Simulation summary

Formula, Symmetry, Case, Functional, Remark, Result
Zr3Cr8Al, P3m1, "hafnium replacing zirconium (Hf_Zr) (next to 12 Cr and 4 Zr), site fraction 1/9", DFT-r2SCAN, -, substitution energy -0.23 eV
Pd5HgP, P4/mmm, "zinc replacing mercury (Zn_Hg), site fraction 1/4", MS2, -, "near-Fermi-level density of states (DOS, window half-width ≈ 0.4 eV) 0.454 states/eV per atom"
MnPd14Au, P4/mmm, "Cd substituting for Pd (site 3 of 5), 1 in 28", DFT-PBEsol, -, length of lattice vector a 5.515 Å; c-axis lattice parameter 7.771 Å; average nearest-neighbor distance at the 12-coordinate dopant site 2.775 Å; lattice volume change on a per-atom basis 0.758 %
Hf5Rh4Cu(110) surface, P4/mmm, 9.2-Å-thick slab, DFT-PBEsol, -, surface energy per unit area 1.78 J m⁻²
Sc2Ru3Al, Cmmm, "(010) surface, 13.1 Å film", DFT-HSE06, doubtful: it includes the strain energy of another functional's geometry, surface energy per unit area 2.07 J m⁻²
AsS2, P2_1, "silicon replacing sulfur (Si_S) (site 1 of 8), site fraction 1/16", r2SCAN+rVV10, -, substitution energy 2.32 eV
In2GaP2Sb, Cm, -, DFT-PBEsol, without LO-TO splitting, highest-frequency Γ mode without LO–TO splitting 343 cm⁻¹
BaAg2SiSe2Te2, C2, "Cl substituting for Se, 1 in 8", DFT-PBEsol, -, calculated maximum gap around the Fermi energy 0.314 eV; calculated occupied-unoccupied gap 0.000 eV
Pt2SnBi(11-20) surface, P-6m2, 8.5-Å-thick slab, SevenNet-l3i5 (machine-learned potential), -, surface energy per unit area 0.51 J m⁻²
TaNiAl2, -, "(110)-oriented film, thickness t ≈ 8 Å (ordered-cell indices), Ga substitution at the outermost Al sites", DFT-HSE06, -, calculated energy band gap 0.00 eV
ordered MgSe0.25Te0.75(11-20) surface, R3m, 8.9-Å-thick slab, PBEsol+D3(BJ), -, E_vac − E_VBM 5.88 eV
NaO2Cl, C2/c, "selenium replacing chlorine (Se_Cl), site fraction 1/6", r2SCAN+D3(BJ), -, M_tot per cell 1 μ_B; max. atomic spin moment ms 0.171 μ_B
AgSi2P3, Cm, -, DFT-PBEsol, -, arithmetic mean of the Voigt and Reuss shear moduli 41.27 GPa; Young's modulus E in the Hill approximation 108.1 GPa; isotropic Poisson ratio (VRH) 0.310; vL (polycrystal) 6.346 km/s; polycrystalline transverse sound velocity 3.329 km/s; Debye characteristic temperature from elastic data 414.7 K
Zr2NbSe6, -, "tellurium replacing selenium (Te_Se) (next to 1 Nb and 2 Zr) in a sheet, site fraction 1/18", MS0, -, "near-Fermi-level density of states (DOS, window half-width ≈ 0.4 eV) 0.422 states/eV per atom"
ordered In0.5Al0.5P0.5Sb0.5, Pmm2, "neutral antimony-on-phosphorus antisite (Sb_P) (site 2 of 3), vs. pure elements, 24 atoms/cell", r2SCAN+rVV10, doubtful: it includes the strain energy of another functional's geometry, formation enthalpy 0.70 eV
Zr4SiC2P, P-6m2, "(11-20) surface, 6.7 Å film", DFT-HSE06, -, workfunction 3.02 eV
InCuFe2Se4, I-42m, -, DFT-r2SCAN, -, calculated occupied-unoccupied gap 0.193 eV
MgLa2(100) surface, Cmcm, 3.8-Å-thick slab, PET-OMat-S (machine-learned potential), -, surface energy per unit area 0.78 J m⁻²
Pd3Ag4, Immm, -, DFT-r2SCAN, -, ΔHf -0.08 eV atom⁻¹
Ca3SbBr3, Pm-3m, "tin replacing antimony (Sn_Sb), site fraction 1/4", DFT-r2SCAN, -, calculated maximum gap around the Fermi energy 1.467 eV; calculated occupied-unoccupied gap 0.000 eV
Ti2CAs(11-20) surface, R-3m, 9.5-Å-thick slab, DFT-PBEsol, -, surface energy per unit area 2.09 J m⁻²
ordered GaP0.4As0.4Sb0.2(100) surface, C2, 17.9-Å-thick slab, HISS, -, EA 3.55 eV
SrBi2O4, R-3m, -, rev-vdW-DF2, -, hole conductivity effective mass (directional harmonic mean) 1.096 m_0
NbSeTe, R3m, "freestanding sheet, 1-layer", HSE06+D3(BJ), -, "near-Fermi-level density of states (DOS, window half-width ≈ 0.2 eV) 0.813 states/eV per atom"
MoNi7, P-6m2, -, r2SCAN+SOC, -, "near-Fermi-level density of states (DOS, window half-width ≈ 0.4 eV) 1.383 states/eV per atom"
Ag6Zn6Sn, C2/m, "neutral tin-on-zinc antisite (Sn_Zn) (site 2 of 2), vs. pure elements, 26 atoms/cell", DFT (LDA), doubtful: it includes the strain energy of another functional's geometry, formation enthalpy 0.58 eV
K2TlInO4, P2/m, "cadmium replacing thallium (Cd_Tl), site fraction 1/6", DFT-HSE06, -, calculated maximum gap around the Fermi energy 1.677 eV; calculated occupied-unoccupied gap 0.775 eV; M_tot per cell 1 μ_B; max. atomic spin moment ms 0.252 μ_B
Nb2CoNi3, P6_3/mmc, -, DFT-PBEsol, -, polycrystalline transverse sound velocity 3.280 km/s; Debye characteristic temperature from elastic data 471.2 K
AuIn2Sn2Sb(11-20) surface, R-3m, 5.4-Å-thick slab, DFT-PBEsol, -, surface energy per unit area 0.39 J m⁻²
Hf10In3Sb3, P-62m, "gallium replacing indium (Ga_In), site fraction 1/6", DFT-r2SCAN, -, substitution energy -0.82 eV
perovskite-type cadmium metagermanate, -, "bismuth replacing germanium (Bi_Ge), site fraction 1/8", DFT (LDA), "doubtful: the moment doesn't fit the electron count, so bands are partly filled on this k-mesh", M_tot per cell 0.773 μ_B; max. atomic spin moment ms 0.140 μ_B
VPt12Pd3, P4/mmm, "iron replacing platinum (Fe_Pt) (site 2 of 5), dopant: Fe, 8.33%", HSEsol, -, "near-Fermi-level density of states (DOS, window half-width ≈ 0.4 eV) 0.554 states/eV per atom; spin polarisation near the Fermi level -7.31 %; M_tot per cell 9.82 μ_B; max. atomic spin moment ms 3.787 μ_B"